At the HSE06 on r²SCAN geometries level, a Zn atom (bonded to 4 O; 2.16 Å from the defect) at an O vacancy holding one H (charge +1; as H on metal; the missing O was bonded to 2 In and 2 Zn; nearest metals In at 2.0 Å, Zn at 2.2 Å, In at 2.2 Å, Zn at 2.3 Å and Ga at 3.4 Å) in InGaZnO$_{4}$ (amorphous, low density, 5.24 g/cm³) (remark: such values missed their lab check; a learned potential made the glass) shows a C_Q(⁶⁷Zn) of 39.5 MHz.